{"compound": "AlAu2CaGa", "space_group": "I-4m2, No. 119", "method": "r²SCAN", "real part ε1 of the complex permittivity for 633 nm light": -13, "optical dielectric constant (imaginary part, 633 nm)": 14}
{"compound": "B5K2O12SrV", "space_group": "P2_1, No. 4", "method": "HSE", "calculated band-gap energy [eV]": 5.69}
{"compound": "In3Sn2Sr2", "space_group": "C2/m, No. 12", "method": "r²SCAN", "average Bader volume of Sr [Å³]": 21.5, "average Bader volume of In [Å³]": 31.4, "average Bader volume of Sn [Å³]": 36.4}
{"compound": "Li4PaS5", "space_group": "I4/m", "method": "HSE", "calculated band-gap energy [eV]": 0.00}
{"compound": "C16H11Cl4CsO6", "space_group": "P-1, No. 2", "method": "r2SCAN+rVV10", "formation energy from the elements [eV/atom]": -0.43}
{"compound": "CrMnO6Te", "space_group": "C2/c, No. 15", "method": "r2SCAN+U", "average Bader volume of Mn [Å³]": 8.6, "average Bader volume of Cr [Å³]": 7.4, "average Bader volume of Te [Å³]": 8.4, "average Bader volume of O [Å³]": 12.0}
{"compound": "SrMgF4", "space_group": "Cmcm", "method": "r²SCAN", "average QTAIM charge of Sr [e]": 1.75, "average QTAIM charge of Mg [e]": 1.79, "average QTAIM charge of F [e]": -0.88}
{"compound": "MnTaV2O8", "space_group": "Cmmm", "method": "r2SCAN+U", "hydrostatic pressure coefficient of the energy gap [meV/GPa]": 12.6, "calculated hydrostatic deformation potential of the gap (dE_g/dlnV) [eV]": -2.96, "logarithmic derivative of the magnetic moment with respect to volume": 0.52, "K [GPa]": 235}
{"compound": "ISmTe", "space_group": "Pmmn, No. 59", "method": "HSE", "remark": "4f levels left out", "calculated band-gap energy [eV]": 2.05}
{"compound": "InPd15Y4", "space_group": "P4/mmm, No. 123", "method": "r²SCAN", "plasma frequency ωp [eV]": 3.54, "√⟨v_F²⟩ [×10⁵ m/s]": 3.93, "λ × ρ0 [×10⁻¹⁶ Ω m²]": 19.0, "minimum plasma frequency [eV]": 2.75, "Drude plasma energy (maximum over directions) [eV]": 3.88, "ρλ product along the best axis [×10⁻¹⁶ Ω m²]": 16.5}
{"compound": "CaCdPH", "space_group": "P63mc", "method": "r²SCAN", "dNN(Cd–H) [angstrom]": 1.86, "dNN(Ca–H) [angstrom]": 2.51, "dNN(Cd–P) [angstrom]": 2.57}
{"compound": "DyAgSn", "space_group": "P63mc", "method": "r²SCAN", "mean atomic volume [Å^3/atom]": 23.6}